Simulation summary

trimethyl(pyrrolidino)silane adsorbed on dried amorphous SiO2, with strained, exposed Si and 1.4 free OH per nm², undissociated, 0.69 molecules/nm² / r²SCAN+rVV10 (remark: this method missed its lab check; one small patch, and a learned potential made the glass; the surface is metastable, as it has a lower form) / adsorption energy E_ads (negative = exothermic) -1.91 eV
N₂O adsorbed on Ir(111)-(2×2)-O with 0.25 ML O in fcc hollows, undissociated, 0.98 molecules/nm² / rev-vdW-DF2 (remark: not checked against measurements; at best metastable, as a reacted form is lower in r2SCAN+rVV10) / adsorption energy E_ads (negative = exothermic) -0.57 eV
Pt(MeCp)Me3 adsorbed on Si(111), with one H on each top Si atom, undissociated, 0.87 molecules/nm² / rev-vdW-DF2//r²SCAN+rVV10 (remark: not checked against measurements) / adsorption energy E_ads (negative = exothermic) -0.44 eV
N,N-dimethylsilylamine adsorbed on clean Mo(110), undissociated, 0.89 molecules/nm² / rev-vdW-DF2 (remark: the same calculation in r2SCAN+rVV10 missed its lab check; at best metastable, as a reacted form is lower in r2SCAN+rVV10) / adsorption energy E_ads (negative = exothermic) -3.00 eV
I2/hydroxylated α-Al₂O₃(0001), bridging OH density 15.3 nm⁻², undissociated, 0.73 molecules/nm² / r²SCAN+rVV10 (remark: not checked against measurements) / adsorption energy E_ads (negative = exothermic) -0.81 eV
MoO2Cl2 adsorbed on fluorinated monoclinic HfO2(-111), with 18.3 F per nm², coverage 0.76 per nm², intact / RPA+rSE@PBEsol//r²SCAN+rVV10 (remark: not checked against measurements; the surface is metastable, as it has a lower form; a bond of the surface opens) / adsorption energy E_ads (negative = exothermic) -1.14 eV
RuO₃/Ru(101̄1) / optB88-vdW//rev-vdW-DF2 (remark: the same calculation in rev-vdW-DF2 missed its lab check) / E_ads (negative if bound) -5.57 eV / formation energy relative to Ru(s), H₂O(g) and H₂(g) 0.19 eV